DFT results

Formula  Symmetry  Theory  Polycrystalline transverse sound velocity [km/s]  Elastic Debye temperature θ<sub>D</sub> [K]
SnSiGe<sub>2</sub>  P-4m2  DFT (PBE)  2.879  321.4
Ga2AlInO6  R3  SevenNet-0 (machine-learned potential)  3.552  542.4
BaSr<sub>2</sub>Co<sub>3</sub>O<sub>6</sub>  C2  rigid-ion Morse (force field)  2.206  292.5
La<sub>2</sub>Ni<sub>4</sub>SiGe<sub>3</sub>  Amm2  PET-OMat-S (machine-learned potential)  2.463  317.8
Li<sub>4</sub>Br<sub>3</sub>Cl  Pm-3m  r2SCAN meta-GGA  2.513  306.2
CsRbPtI<sub>6</sub>  F-43m  DFT (PBEsol)  1.039  101.5
B<sub>4</sub>Sb<sub>3</sub>As  P-43m  DFT (PBEsol)  3.958  507.1
zirconium orthogermanate  Cmmm  DFT (PBEsol)  4.348  646.6